DFT results

According to r2SCAN+U+rVV10, tetragonal NiFr2O2 in I4/mmm, No. 139 has an electron density of states mass of 12 m_e, an effective density of conduction states at 300 K of 1e+21 per cm³, a distance to the next conduction band of its spin of 0.00 eV, a hole mass of 14 m_e, a hole density of states mass of 16 m_e and an effective density of valence states at 300 K of 1.6e+21 per cm³. According to r2SCAN+rVV10, Ba2P7Cl in P21/m has an electron density of states mass of 1.0 m_e, an effective density of conduction states at 300 K of 2.6e+19 per cm³, a distance to the next conduction band of 0.00 eV, a hole mass of 0.61 m_e, a hole density of states mass of 1.6 m_e and an effective density of valence states at 300 K of 5e+19 per cm³. At the r²SCAN level, trigonal TlSbS2O8 in P-3, No. 147 shows an electron density of states mass of 3.9 m_e, an effective density of conduction states at 300 K of 2e+20 per cm³, a distance to the next conduction band of 0.12 eV, a hole mass of 14 m_e, a hole density of states mass of 23 m_e and an effective density of valence states at 300 K of 2.7e+21 per cm³. According to r2SCAN+U, Fe(SeO3)2 in P21/c has an electron density of states mass of 4.4 m_e, an effective density of conduction states at 300 K of 2.3e+20 per cm³, a distance to the next conduction band of its spin of 0.00 eV, a distance to the conduction bottom of the other spin of 1.53 eV, a hole mass of 2.4 m_e and a hole density of states mass of 1.7 m_e. At the r2SCAN+rVV10 level, orthorhombic PtCs2Cl3F in Amm2, No. 38 shows an electron density of states mass of 2.1 m_e, an effective density of conduction states at 300 K of 7.8e+19 per cm³, a distance to the next conduction band of 2.52 eV, a hole mass of 16 m_e, a hole density of states mass of 13 m_e and an effective density of valence states at 300 K of 1.1e+21 per cm³. According to r²SCAN, cubic Ti8Sr7BaO24 in Pm-3m, No. 221 has an electron density of states mass of 2.4 m_e, an effective density of conduction states at 300 K of 9.1e+19 per cm³, a distance to the next conduction band of 0.00 eV, a hole mass of 1.9 m_e, a hole density of states mass of 5.4 m_e and an effective density of valence states at 300 K of 3.2e+20 per cm³. According to r²SCAN, monoclinic CuNdS2 in P2_1/c, No. 14 has an electron density of states mass of 0.52 m_e, an effective density of conduction states at 300 K of 9.3e+18 per cm³, a distance to the next conduction band of 0.86 eV, a hole mass of 0.72 m_e, a hole density of states mass of 0.93 m_e and an effective density of valence states at 300 K of 2.3e+19 per cm³. According to r²SCAN, trigonal PuScPbO6 in P-31c, No. 163 has an electron density of states mass of 5.5 m_e, an effective density of conduction states at 300 K of 3.2e+20 per cm³, a distance to the next conduction band of its spin of 0.00 eV, a hole mass of 3.0 m_e, a hole density of states mass of 7.9 m_e and an effective density of valence states at 300 K of 5.5e+20 per cm³. At the r²SCAN level, CdTiO3 in Pmc21 shows an electron density of states mass of 5.8 m_e, an effective density of conduction states at 300 K of 3.5e+20 per cm³, a distance to the next conduction band of 0.00 eV, a hole mass of 3.3 m_e, a hole density of states mass of 3.6 m_e and an effective density of valence states at 300 K of 1.7e+20 per cm³. According to r²SCAN, orthorhombic Sn4OF6 in P2_12_12_1, No. 19 has an electron density of states mass of 3.0 m_e, an effective density of conduction states at 300 K of 1.3e+20 per cm³, a distance to the next conduction band of 0.00 eV, a hole mass of 1.9 m_e, a hole density of states mass of 3.3 m_e and an effective density of valence states at 300 K of 1.5e+20 per cm³. At the r2SCAN+rVV10 level, C13H11Cl2CuN3OS in P-1 shows an electron density of states mass of 7.0 m_e, an effective density of conduction states at 300 K of 4.6e+20 per cm³, a distance to the next conduction band of its spin of 0.00 eV, a distance to the conduction bottom of the other spin of 1.63 eV, a hole mass of 6.7 m_e and a hole density of states mass of 4.3 m_e. According to r2SCAN+rVV10, orthorhombic Au2Cs5OI in Immm, No. 71 has an electron density of states mass of 1.9 m_e, an effective density of conduction states at 300 K of 6.6e+19 per cm³, a distance to the next conduction band of 0.12 eV, a hole mass of 1.1 m_e, a hole density of states mass of 5.9 m_e and an effective density of valence states at 300 K of 3.6e+20 per cm³. At the r²SCAN level, cubic PdTlF3 in Pm-3m, No. 221 shows an electron density of states mass of 2.3 m_e, an effective density of conduction states at 300 K of 8.5e+19 per cm³, a distance to the next conduction band of its spin of 0.88 eV, a hole mass of 0.97 m_e, a hole density of states mass of 9.7 m_e and an effective density of valence states at 300 K of 7.5e+20 per cm³. At the r²SCAN level, RbKTiO3 in P21/m shows an electron density of states mass of 3.1 m_e, an effective density of conduction states at 300 K of 1.4e+20 per cm³, a distance to the next conduction band of 0.59 eV, a hole mass of 3.1 m_e, a hole density of states mass of 7.4 m_e and an effective density of valence states at 300 K of 5.1e+20 per cm³. According to r²SCAN, BaSrH4 in P4/mmm has an electron density of states mass of 0.57 m_e, an effective density of conduction states at 300 K of 1.1e+19 per cm³, a distance to the next conduction band of 0.70 eV, a hole mass of 0.43 m_e, a hole density of states mass of 0.42 m_e and an effective density of valence states at 300 K of 6.8e+18 per cm³. According to r2SCAN+U, monoclinic MoCr3La2Sr2O12 in C2/m, No. 12 has an electron density of states mass of 3.3 m_e, an effective density of conduction states at 300 K of 1.5e+20 per cm³, a distance to the next conduction band of its spin of 0.05 eV, a distance to the conduction bottom of the other spin of 0.70 eV, a hole mass of 3.4 m_e and a hole density of states mass of 5.7 m_e. According to r2SCAN+U+rVV10, trigonal Mn2NiO6 in P-31m, No. 162 has an electron density of states mass of 2.9 m_e, an effective density of conduction states at 300 K of 1.2e+20 per cm³, a distance to the next conduction band of its spin of 0.00 eV, a distance to the conduction bottom of the other spin of 0.35 eV, a hole mass of 3.0 m_e and a hole density of states mass of 8.9 m_e. According to r2SCAN+rVV10, orthorhombic MgSr2As2 in Cmc2_1, No. 36 has an electron density of states mass of 0.49 m_e, an effective density of conduction states at 300 K of 8.6e+18 per cm³, a distance to the next conduction band of 0.55 eV, a hole mass of 0.98 m_e, a hole density of states mass of 0.99 m_e and an effective density of valence states at 300 K of 2.5e+19 per cm³. According to r²SCAN, monoclinic Zn2Cs2Si8O19 in C2, No. 5 has an electron density of states mass of 0.51 m_e, an effective density of conduction states at 300 K of 9.2e+18 per cm³, a distance to the next conduction band of 1.32 eV, a hole mass of 8.7 m_e, a hole density of states mass of 11 m_e and an effective density of valence states at 300 K of 8.6e+20 per cm³. According to r2SCAN+U+rVV10, trigonal VSnTlCl6 in P312, No. 149 has an electron density of states mass of 3.7 m_e, an effective density of conduction states at 300 K of 1.8e+20 per cm³, a distance to the next conduction band of its spin of 1.42 eV, a distance to the conduction bottom of the other spin of 1.49 eV, a hole mass of 2.1 m_e and a hole density of states mass of 2.1 m_e. At the r2SCAN+rVV10 level, monoclinic KDy(C2O4)(SO4)·H2O in P2_1/c, No. 14 shows an electron density of states mass of 4.4 m_e, an effective density of conduction states at 300 K of 2.3e+20 per cm³, a distance to the next conduction band of 0.00 eV, a hole mass of 19 m_e, a hole density of states mass of 14 m_e and an effective density of valence states at 300 K of 1.3e+21 per cm³. According to r²SCAN, tetragonal Cu2LaTlF8 in I422, No. 97 has an electron density of states mass of 7.2 m_e, an effective density of conduction states at 300 K of 4.9e+20 per cm³, a distance to the next conduction band of its spin of 0.00 eV, a distance to the conduction bottom of the other spin of 3.04 eV, a hole mass of 7.3 m_e and a hole density of states mass of 12 m_e. According to r²SCAN, monoclinic TeSO4 in Cc, No. 9 has an electron density of states mass of 2.8 m_e, an effective density of conduction states at 300 K of 1.1e+20 per cm³, a distance to the next conduction band of 0.03 eV, a hole mass of 3.2 m_e, a hole density of states mass of 5.2 m_e and an effective density of valence states at 300 K of 3e+20 per cm³. According to r2SCAN+rVV10, rhombohedral YI3 in R-3, No. 148 has an electron density of states mass of 6.7 m_e, an effective density of conduction states at 300 K of 4.3e+20 per cm³, a distance to the next conduction band of 0.02 eV, a hole mass of 1.1 m_e, a hole density of states mass of 1.6 m_e and an effective density of valence states at 300 K of 5.2e+19 per cm³.